First-principles data

farringtonite (Mg3P2O8) / DFT (PBE) / minimum first-shell distance around O: 1.543 Å / distance from O to its farthest first-shell neighbor: 1.564 Å
monoclinic ZrO2 / DFT (PBE) / minimum first-shell distance around O: 2.052 Å / distance from O to its farthest first-shell neighbor: 2.293 Å
Hg2SO4 (P2/c) / r2SCAN+D3(BJ) / minimum first-shell distance around O: 1.457 Å / distance from O to its farthest first-shell neighbor: 1.508 Å
TaVO5 (P2/m) / r2SCAN meta-GGA / minimum first-shell distance around O: 1.720 Å / distance from O to its farthest first-shell neighbor: 2.106 Å
Zr2TiGeO8 (Cm) / r2SCAN meta-GGA / minimum first-shell distance around O: 1.770 Å / distance from O to its farthest first-shell neighbor: 2.198 Å
Ta3NbO10 (Pm) / DFT (PBE) / minimum first-shell distance around O: 1.873 Å / distance from O to its farthest first-shell neighbor: 2.241 Å
BaSrZr2O6 (Pmm2), +1.5% biaxial (001) strain at constant perpendicular cell length / r2SCAN meta-GGA (remark: doubtful) / minimum first-shell distance around O: 2.068 Å
FeCoO4, 2D form, +1% in-plane biaxial strain / DFT (PBEsol) (remark: doubtful) / minimum first-shell distance around O: 1.849 Å
coesite (SiO2) / DFT (PBEsol) / minimum first-shell distance around O: 1.607 Å / distance from O to its farthest first-shell neighbor: 1.631 Å
HMnO2 (P2_1/c) / DFT-LDA / minimum first-shell distance around O: 1.165 Å / distance from O to its farthest first-shell neighbor: 1.239 Å
Sn5Ge3O8 (Cm) / rev-vdW-DF2 (remark: doubtful: the cell's symmetry or starting geometry may have kept it from a lower structure) / minimum first-shell distance around O: 1.944 Å / distance from O to its farthest first-shell neighbor: 2.433 Å
tetragonal CsO2 (I4/mmm), +1% isotropic strain within the (001) plane / r2SCAN meta-GGA (remark: doubtful) / minimum first-shell distance around O: 1.328 Å / distance from O to its farthest first-shell neighbor: 1.328 Å